First-principles data

At the r²SCAN level, hexagonal Ru (space group P63/mmc) (in tension along [2-1-13], other stresses relaxed) shows a true tensile stress (at 1% tensile strain) of 5.11 GPa, a true tensile stress (at 2.5% tensile strain) of 12.1 GPa and a true tensile stress (at 5% tensile strain) of 21.8 GPa.

At the r²SCAN level, an ordered alloy formed by replacing 1 out of every 8 Ga atoms with Al in GaN (space group P63mc) (wurtzite structure, neutral Ga7AlN8 cell of symmetry P3m1, in tension along [0001], other stresses relaxed) shows a true tensile stress (at 13.4% tensile strain) of 35.4 GPa, a true tensile stress (at 15% tensile strain) of 34.6 GPa and a true tensile stress (at 17.5% tensile strain) of 23.9 GPa.

According to r²SCAN, cubic PtAl2 (space group Fm-3m) (fluorite-type structure, under a constant hydrostatic pressure of 4 GPa, in tension along [111], other stresses relaxed, stress and strain counted from the hydrostatic state) (remark: past the first instability in r2SCAN) has a true tensile stress (at 15% tensile strain) of 14.6 GPa, a true tensile stress (at 17.5% tensile strain) of 16.1 GPa, a true tensile stress (at 20% tensile strain) of 17.0 GPa, a true tensile stress (at 22.5% tensile strain) of 18.4 GPa, a true tensile stress (at 25% tensile strain) of 19.8 GPa and a true tensile stress (at 27.5% tensile strain) of 20.9 GPa.

According to r²SCAN, tetragonal TiO2 (space group I41/amd) (anatase structure, in tension along [001], other stresses relaxed) has a true tensile stress (at 1% tensile strain) of 1.19 GPa, a true tensile stress (at 2.5% tensile strain) of 2.90 GPa, a true tensile stress (at 5% tensile strain) of 5.62 GPa, a true tensile stress (at 7.5% tensile strain) of 8.14 GPa, a true tensile stress (at 10% tensile strain) of 10.6 GPa and a true tensile stress (at 12.5% tensile strain) of 12.9 GPa.

According to RPBE, an ordered alloy formed by replacing 1 out of every 8 Ti atoms with Mn in TiN (space group Fm-3m) (neutral Ti7MnN8 cell of symmetry Fm-3m, in tension along [100], other stresses relaxed) has a true tensile stress (at 1% tensile strain) of 3.56 GPa, a true tensile stress (at 2.5% tensile strain) of 8.34 GPa, a true tensile stress (at 5% tensile strain) of 14.7 GPa, a true tensile stress (at 7.5% tensile strain) of 19.4 GPa, a true tensile stress (at 10% tensile strain) of 22.2 GPa and a true tensile stress (at 12.5% tensile strain) of 23.3 GPa.

According to PBEsol, an ordered alloy formed by replacing 1 out of every 16 Mo atoms with Y in Mo (space group Im-3m) (neutral Mo15Y cell of symmetry Pm-3m, in tension along [100], other stresses relaxed) has a true tensile stress (at 15% tensile strain) of 24.0 GPa.

According to PBEsol, cubic AlAs (space group F-43m) (in tension along [210], other stresses relaxed) has a true tensile stress (at 23.1% tensile strain) of 13.3 GPa and a true tensile stress (at 23.8% tensile strain) of 13.1 GPa.

According to RPBE, cubic Al3Sc (space group Pm-3m) (L12 structure, in uniaxial strain normal to (111), lateral lattice held) has a true tensile stress (at 1.2% tensile strain) of 2.02 GPa, a true tensile stress (at 3% tensile strain) of 4.62 GPa, a true tensile stress (at 6% tensile strain) of 7.96 GPa, a true tensile stress (at 9% tensile strain) of 10.3 GPa, a true tensile stress (at 12% tensile strain) of 12.0 GPa and a true tensile stress (at 15% tensile strain) of 12.9 GPa.

At the PBEsol level, cubic ZnTe (space group F-43m) (in tension along [110], other stresses relaxed) shows a true tensile stress (at 15% tensile strain) of 6.56 GPa, a true tensile stress (at 17.5% tensile strain) of 7.04 GPa, a true tensile stress (at 20% tensile strain) of 7.37 GPa, a true tensile stress (at 22.5% tensile strain) of 7.58 GPa, a true tensile stress (at 25% tensile strain) of 7.61 GPa and a true tensile stress (at 27.5% tensile strain) of 7.59 GPa.

According to RPBE, RuSi (space group Pm-3m) (in tension along [221], other stresses relaxed) (remark: past the first instability in r2SCAN) has a true tensile stress (at 22.5% tensile strain) of 19.4 GPa, a true tensile stress (at 25% tensile strain) of 19.5 GPa, a true tensile stress (at 27.5% tensile strain) of 19.5 GPa, a true tensile stress (at 30% tensile strain) of 19.5 GPa, a true tensile stress (at 32.5% tensile strain) of 19.4 GPa and a true tensile stress (at 35% tensile strain) of 19.2 GPa.

According to r²SCAN, rhombohedral GeTe (space group R3m) (polar rhombohedral structure, in tension along [10-1-1], other stresses relaxed) has a true tensile stress (at 1% tensile strain) of 0.36 GPa, a true tensile stress (at 2.5% tensile strain) of 0.83 GPa, a true tensile stress (at 5% tensile strain) of 1.27 GPa, a true tensile stress (at 5.6% tensile strain) of 1.35 GPa, a true tensile stress (at 6.2% tensile strain) of 1.41 GPa and a true tensile stress (at 6.9% tensile strain) of 1.47 GPa.

At the r²SCAN level, Ag3Sn (space group Pmmn) (D0a structure, axes b < c < a, in tension along [100], other stresses relaxed) shows a true tensile stress (at 10% tensile strain) of 2.69 GPa and a true tensile stress (at 12.5% tensile strain) of 1.93 GPa.

At the r²SCAN level, hexagonal TiB2 (space group P6/mmm) (AlB2-type structure, in tension along [0001], other stresses relaxed) shows a true tensile stress (at 1% tensile strain) of 4.32 GPa, a true tensile stress (at 2.5% tensile strain) of 10.5 GPa, a true tensile stress (at 5% tensile strain) of 20.0 GPa, a true tensile stress (at 7.5% tensile strain) of 28.6 GPa, a true tensile stress (at 10% tensile strain) of 36.1 GPa and a true tensile stress (at 12.5% tensile strain) of 42.5 GPa.

According to RPBE, cubic Co (space group Fm-3m) (in tension along [111], other stresses relaxed) (remark: past the first instability in PBEsol) has a true tensile stress (at 27.5% tensile strain) of 32.6 GPa, a true tensile stress (at 30% tensile strain) of 32.2 GPa and a true tensile stress (at 32.5% tensile strain) of 31.7 GPa.

According to PBEsol, hexagonal SiC (space group P63mc) (6H polytype, in tension along [0001], other stresses relaxed) has a true tensile stress (at 15% tensile strain) of 48.2 GPa, a true tensile stress (at 17.5% tensile strain) of 47.3 GPa and a true tensile stress (at 20% tensile strain) of 42.7 GPa.

At the RPBE level, orthorhombic TiSi2 (space group Cmcm) (C49 structure, axes a < c < b, in tension along [010], other stresses relaxed) shows a true tensile stress (at 1% tensile strain) of 1.54 GPa, a true tensile stress (at 2.5% tensile strain) of 3.65 GPa, a true tensile stress (at 5% tensile strain) of 6.84 GPa, a true tensile stress (at 7.5% tensile strain) of 9.57 GPa, a true tensile stress (at 10% tensile strain) of 12.1 GPa and a true tensile stress (at 12.5% tensile strain) of 14.2 GPa.

At the PBEsol level, an ordered alloy with Ir on 1 of 16 W sites in W (space group Im-3m) (neutral W15Ir cell of symmetry Pm-3m, in tension along [100], other stresses relaxed) shows a true tensile stress (at 1% tensile strain) of 3.67 GPa, a true tensile stress (at 2.5% tensile strain) of 8.63 GPa, a true tensile stress (at 5% tensile strain) of 15.3 GPa, a true tensile stress (at 7.5% tensile strain) of 20.2 GPa, a true tensile stress (at 10% tensile strain) of 22.9 GPa and a true tensile stress (at 11.4% tensile strain) of 23.1 GPa.

At the r²SCAN level, tetragonal Mo5Si3 (space group I4/mcm) (W5Si3-type structure, in tension along [110], other stresses relaxed) (remark: past the first instability in r2SCAN) shows a true tensile stress (at 12.5% tensile strain) of 26.6 GPa, a true tensile stress (at 15% tensile strain) of 28.0 GPa, a true tensile stress (at 17.5% tensile strain) of 28.3 GPa, a true tensile stress (at 20% tensile strain) of 28.2 GPa and a true tensile stress (at 22.5% tensile strain) of 27.6 GPa.

At the RPBE level, tetragonal TaAl3 (space group I4/mmm) (D022 structure, in uniaxial strain normal to (001), lateral lattice held) (remark: past the first instability in r2SCAN) shows a true tensile stress (at 18% tensile strain) of 26.5 GPa, a true tensile stress (at 21% tensile strain) of 27.4 GPa, a true tensile stress (at 24% tensile strain) of 27.7 GPa, a true tensile stress (at 27% tensile strain) of 27.4 GPa and a true tensile stress (at 30% tensile strain) of 26.7 GPa.

According to PBEsol, cubic CoAl (space group Pm-3m) (under a constant hydrostatic pressure of 8 GPa, in tension along [111], other stresses relaxed, stress and strain counted from the hydrostatic state) has a true tensile stress (at 1% tensile strain) of 3.92 GPa, a true tensile stress (at 2.5% tensile strain) of 9.16 GPa, a true tensile stress (at 5% tensile strain) of 16.3 GPa, a true tensile stress (at 7.5% tensile strain) of 22.0 GPa, a true tensile stress (at 10% tensile strain) of 26.3 GPa and a true tensile stress (at 12.5% tensile strain) of 29.5 GPa.

According to PBEsol, hexagonal Pd2Si (space group P-62m) (Fe2P-type structure, in tension along [10-10], other stresses relaxed) (remark: past the first instability in r2SCAN) has a true tensile stress (at 5% tensile strain) of 4.94 GPa, a true tensile stress (at 7.5% tensile strain) of 7.06 GPa, a true tensile stress (at 10% tensile strain) of 8.24 GPa, a true tensile stress (at 12.5% tensile strain) of 9.52 GPa, a true tensile stress (at 15% tensile strain) of 10.8 GPa and a true tensile stress (at 17.5% tensile strain) of 12.4 GPa.

According to r²SCAN, tetragonal Ru2Al3 (space group I4/mmm) (Os2Al3-type structure, in tension along [110], other stresses relaxed) (remark: past the first instability in r2SCAN) has a true tensile stress (at 25% tensile strain) of 34.4 GPa, a true tensile stress (at 27.5% tensile strain) of 34.2 GPa and a true tensile stress (at 30% tensile strain) of 33.6 GPa.

At the r²SCAN+rVV10 level, trigonal ZrS2 (space group P-3m1) (1T polytype, in tension along [0001], other stresses relaxed) shows a true tensile stress (at 1% tensile strain) of 0.33 GPa, a true tensile stress (at 2.5% tensile strain) of 0.73 GPa, a true tensile stress (at 5% tensile strain) of 1.16 GPa, a true tensile stress (at 7.5% tensile strain) of 1.41 GPa, a true tensile stress (at 8.8% tensile strain) of 1.46 GPa and a true tensile stress (at 10% tensile strain) of 1.48 GPa.

According to r²SCAN, an ordered alloy formed by replacing 1 out of every 16 Cu atoms with Ru in Cu (space group Fm-3m) (neutral Cu15Ru cell of symmetry Im-3m, in tension along [110], other stresses relaxed) (remark: run without spin, though a magnetic state lies lower at the highest stress) has a true tensile stress (at 10% tensile strain) of 3.89 GPa.

According to RPBE, orthorhombic ZrO2 (space group Pca21) (polar orthorhombic structure, axes b < c < a, in tension along [100], other stresses relaxed) (remark: past the peak, where the crystal may have given way) has a true tensile stress (at 2.5% tensile strain) of 1.82 GPa.

At the PBEsol level, CoSi (space group P213) (B20 structure, in tension along [100], other stresses relaxed) shows a true tensile stress (at 30% tensile strain) of 24.0 GPa.

According to PBEsol, cubic CuI (space group F-43m) (in tension along [100], other stresses relaxed) (remark: past the first instability in r2SCAN) has a true tensile stress (at 60% tensile strain) of 16.0 GPa, a true tensile stress (at 62.5% tensile strain) of 15.9 GPa, a true tensile stress (at 65% tensile strain) of 15.7 GPa and a true tensile stress (at 67.5% tensile strain) of 15.3 GPa.

At the PBEsol level, cubic CdSe (space group F-43m) (in tension along [110], other stresses relaxed) shows a true tensile stress (at 1% tensile strain) of 0.44 GPa, a true tensile stress (at 2.5% tensile strain) of 1.09 GPa, a true tensile stress (at 5% tensile strain) of 2.09 GPa, a true tensile stress (at 7.5% tensile strain) of 3.01 GPa, a true tensile stress (at 10% tensile strain) of 3.82 GPa and a true tensile stress (at 12.5% tensile strain) of 4.49 GPa.